Task: estimate the r2SCAN result for Pt migration by the vacancy mechanism in TaSi2 in P6222 (on Ta's site, paired with a vacancy of Ta).
Answer: Bader charge of Pt (at the transition state) -1.22 e, magnetic moment of Pt (at the transition state) 0.0 μB, relaxation volume (at the transition state) 3.6 Å³, shortest Pt-Si distance (at the transition state) 2.49 Å and shortest Pt-Ta distance (at the transition state) 3.08 Å

Q: What does r2SCAN give for a Pt atom (bonded to 1 Si at 2.29 Å and 9 Pt at 2.69 to 3.01 Å; 0.3 Å outside the electrode's outer plane) in a stack of pair of Pt(111) electrodes separated by amorphous SiO2 (remark: one small model of the interface; the stack has a lower, rebuilt form)?
A: The Bader charge of Pt (ground state) is -0.51 e.

Task: estimate the r²SCAN+rVV10 result for one Pt atom on free-standing monolayer h-BN with a six-atom hole (one ring) whose 6 rim atoms each carry one H (where it lands).
Answer: Bader charge of Pt -0.09 e, Hirshfeld moment of Pt 0.00 μB, net spin moment 0 μB, shortest Pt-N distance 2.00 Å and shortest Pt-B distance 2.22 Å

Q: What does r2SCAN give for Pt incorporated on the Ti sublattice in tetragonal AlTiN2 in I41/amd, no. 141 (an ordered alloy)?
A: The Bader charge of Pt is 0.59 e, the magnetic moment of Pt is 0.0 μB, the relaxation volume is 5.2 Å³ and the shortest Pt-N distance is 2.09 Å.

Task: estimate the r²SCAN+rVV10 result for one Pt atom on free-standing graphene with a divacancy whose 4 rim atoms are each terminated by one H (where it lands).
Answer: Bader charge of Pt -0.04 e, Hirshfeld moment of Pt 0.00 μB, net spin moment 0 μB and shortest Pt-C distance 2.03 Å

Task: estimate the r²SCAN+rVV10 result for lone platinum atom on a free-standing one-layer 1T-PtS2 membrane with one missing S atom in the top face (where it lands from above).
Answer: Bader charge of Pt -0.03 e, Hirshfeld moment of Pt 0.00 μB, net spin moment 0 μB and shortest Pt-Pt distance 2.53 Å

Q: What does r²SCAN+rVV10 give for lone platinum atom on a free-standing one-layer 1T-HfS2 membrane with one missing S atom in the top face (where it lands from above)?
A: The Bader charge of Pt is -0.94 e, the Hirshfeld moment of Pt is 0.00 μB, the net spin moment is 0 μB and the shortest Pt-Hf distance is 2.62 Å.

Q: What does r2SCAN give for a Pt interstitial in alpha-aluminum(III) oxide (charge 0, atom: Pt with 3 O at 1.91 to 2.37 Å and 4 Al at 2.20 to 2.43 Å, part of the defect)?
A: The Bader charge of Pt (ground state) is -0.53 e.